HSE06+D3 predicts that Ti13P2S27 [R3, rhombohedral] has a D_calc of 3.13 g/cm³ and a signed distance to the hull of all other phases (positive above) of 97 meV atom⁻¹.
r2SCAN meta-GGA predicts that Ba12Cu10Zr11O39 [P-42m, tetragonal] has a D_calc of 5.95 g/cm³, a signed distance to the hull of all other phases (positive above) of 35 meV atom⁻¹, an energy of cohesion of 6.19 eV per atom and a D(E_F) of 0.04 per eV per atom.
r2SCAN+rVV10 gives Ba4C7 [P2_12_12_1, orthorhombic] a D_calc of 4.55 g/cm³, a signed distance to the hull of all other phases (positive above) of 23 meV atom⁻¹ and an energy of cohesion of 5.84 eV per atom.
r2SCAN meta-GGA predicts that Ta12As9S8 [R3m, rhombohedral] has a D_calc of 9.68 g/cm³, an energy of cohesion of 5.81 eV per atom and a D(E_F) of 0.198 per eV per atom.
r2SCAN+rVV10 predicts that LuSb3Se6 [P2_1/c, monoclinic] has a D_calc of 5.98 g/cm³, a signed distance to the hull of all other phases (positive above) of 30 meV atom⁻¹ and an energy of cohesion of 3.63 eV per atom.
r2SCAN meta-GGA predicts that SrZr2N3 [P6_3mc, hexagonal] has a D_calc of 6.32 g/cm³, a signed distance to the hull of all other phases (positive above) of 74 meV atom⁻¹, an energy of cohesion of 6.22 eV per atom and a D(E_F) of 0.21 per eV per atom.
GGA-PBEsol predicts that FeNb2O3 [P4/mmm, tetragonal] has a D_calc of 6.97 g/cm³, a signed distance to the hull of all other phases (positive above) of 221 meV atom⁻¹ and a D(E_F) of 0.47 per eV per atom.
r2SCAN meta-GGA gives HfMoC2 [R-3m] a D_calc of 10.99 g/cm³, a signed distance to the hull of all other phases (positive above) of 110 meV atom⁻¹, an energy of cohesion of 7.35 eV per atom and a D(E_F) of 0.30 per eV per atom.
r2SCAN meta-GGA gives Ni13Pd2 [P-1, triclinic] a D_calc of 9.52 g/cm³, a signed distance to the hull of all other phases (positive above) of 108 meV atom⁻¹, an energy of cohesion of 4.48 eV per atom and a D(E_F) of 1.16 per eV per atom.
r2SCAN meta-GGA gives Pr2Tm3Ru2 [C2/c, monoclinic] a D_calc of 9.02 g/cm³ and a D(E_F) of 0.861 per eV per atom.
r2SCAN meta-GGA predicts that OsAsS [P21] has a D_calc of 9.81 g/cm³ and an energy of cohesion of 4.94 eV per atom. In experiments on OsAsS (arsenopyrite type, P21/c), the density is 10.03 g/cm³ (298 K, X-ray density).
HSEsol predicts that ZrRuIrGa [Pmmm] has a D_calc of 12.55 g/cm³ and a signed distance to the hull of all other phases (positive above) of 81 meV atom⁻¹.
r2SCAN meta-GGA predicts that Sr4AgO6 [C2/c, monoclinic] has a D_calc of 5.52 g/cm³, a signed distance to the hull of all other phases (positive above) of 61 meV atom⁻¹ and an energy of cohesion of 4.68 eV per atom.
r2SCAN meta-GGA predicts that Zn13TiO14 [P1] has a D_calc of 5.54 g/cm³, a signed distance to the hull of all other phases (positive above) of 72 meV atom⁻¹, an energy of cohesion of 3.96 eV per atom and a D(E_F) of 0.05 per eV per atom.
r2SCAN meta-GGA predicts that HoBeGe [P6_3/mmc, hexagonal] has a D_calc of 7.75 g/cm³, a signed distance to the hull of all other phases (positive above) of -75 meV atom⁻¹ and a D(E_F) of 0.38 per eV per atom.
r2SCAN meta-GGA predicts that CaFe3Ni2 [P6/mmm, hexagonal] has a D_calc of 6.10 g/cm³, a signed distance to the hull of all other phases (positive above) of 144 meV atom⁻¹, an energy of cohesion of 4.17 eV per atom and a D(E_F) of 0.81 per eV per atom.
r2SCAN+rVV10 gives Rb2LaThO3N [Pbcm, orthorhombic] a D_calc of 6.36 g/cm³, a signed distance to the hull of all other phases (positive above) of 37 meV atom⁻¹ and an energy of cohesion of 5.68 eV per atom.
r2SCAN meta-GGA gives RaCuAl4Si2 [R-3m, rhombohedral] a D_calc of 4.40 g/cm³, an energy of cohesion of 3.86 eV per atom and a D(E_F) of 0.221 per eV per atom.
r2SCAN+D4 gives ScCl2 [P6_3/mmc, hexagonal] a D_calc of 2.86 g/cm³ and a signed distance to the hull of all other phases (positive above) of -8 meV atom⁻¹.
r2SCAN meta-GGA predicts that VMn8Si2B9 [Cmcm] has a D_calc of 6.18 g/cm³.
r2SCAN meta-GGA gives RhCu3H [Imma] a D_calc of 9.53 g/cm³, a signed distance to the hull of all other phases (positive above) of -6 meV atom⁻¹, an energy of cohesion of 3.91 eV per atom and a D(E_F) of 0.44 per eV per atom.
r2SCAN meta-GGA predicts that MgVSi2O6 [C2/c, monoclinic] has a D_calc of 3.67 g/cm³, a signed distance to the hull of all other phases (positive above) of 25 meV atom⁻¹ and an energy of cohesion of 6.16 eV per atom.
r2SCAN+rVV10 gives SiTeS [P21/c] a D_calc of 3.69 g/cm³, a signed distance to the hull of all other phases (positive above) of 17 meV atom⁻¹ and an energy of cohesion of 3.87 eV per atom.
r2SCAN+rVV10 gives CsRbBa3RhTa3O13 [Cmcm, orthorhombic] a D_calc of 7.69 g/cm³, a signed distance to the hull of all other phases (positive above) of 5 meV atom⁻¹ and an energy of cohesion of 6.39 eV per atom.